tungstenite (WS2) (#194), W vacancy defect adjacent to Ta at the W position | DFT-HSE06 (remark: Ta_W–v_W(-3) may not be converged; another spin is within 0.1 eV) | magnetic moment (q = -3): 0 μ_B
monoclinic RbBS3 (#14), F at the S position, 4e (0.06, 0.7, 0.87) | DFT-HSE06 | (+/−) transition level above the valence band: 1.35 eV | (+/−) transition level below the conduction band: 2.12 eV
LaMg2Ni (Cmcm), (010) surface, ending in La over 2 Mg | DFT-r2SCAN | surface energy γ: 0.92 J m-2
orthorhombic Si2N2O (#36), H at an interstitial site adjacent to an O-on-N antisite defect | DFT-r2SCAN (remark: the host may rearrange around O_N–H_i(-2)) | pair binding energy (positive = bound) for (O_N–H_i)′′ formed from O_N′ + H_i′: 0.37 eV
triclinic CdCON2H4Cl2 (#2), Si at the N position, 2i Wyckoff site with reduced coordinates (0.23, 0.84, 0.42) | r²SCAN+rVV10 with HSE06 band edges | (+/−) transition level above the valence band: 3.18 eV | (+/−) transition level below the conduction band: 2.08 eV
chalcopyrite ZnSnP2 (#122), Al at the Sn position, under the most favorable growth conditions for the defect | r²SCAN with HSE06 band edges | E_f(q = 0, E_F = E_VBM): 0.78 eV | E_f(q = -1, E_F = E_VBM): 0.82 eV
orthorhombic zirconium copper silicide Zr2CuSi4 (110) surface (#63), Zr termination above Si, Si and Cu | DFT-r2SCAN | surface energy γ: 1.98 J m-2
monoclinic indium gallium zinc oxide InGaZnO4 (#10), In vacancy defect adjacent to Si at the Ga position, ordered alloy | DFT-r2SCAN (remark: Si_Ga–v_In can rearrange into a lower defect) | (−/2−) double acceptor level above the valence band: 0.45 eV
4H-SiC (P63mc), interstitial W | DFT-HSE06 | donor ionization energy (+/0): 1.22 eV
ruarsite (RuAsS) (#14), (010) face, AsS termination above 2 Ru | DFT-r2SCAN | surface energy γ: 1.30 J m-2
Hf3NbAl8 (R3m), (01-12) surface, ending in HfNb over 2 Al | DFT-r2SCAN | electron work function: 3.71 eV
hexagonal GaN, P at the N position adjacent to F at the N position | DFT-r2SCAN | pair binding energy (positive = bound) for (F_N–P_N)•• formed from F_N•• + P_N×: 0.10 eV | pair binding energy (positive = bound) for (F_N–P_N)× formed from F_N× + P_N×: 0.90 eV